Computed values

single layer of SnS-type SnSe, at +2% strain along the armchair axis with the other axis held, relaxed from a polar start by r2SCAN+rVV10 (remark: not checked against measurements) -> shortest Sn–Se interatomic distance for Sn with 5 neighbours 2.70 Å, maximum Sn–Se bond length for Sn with coordination number 5 3.43 Å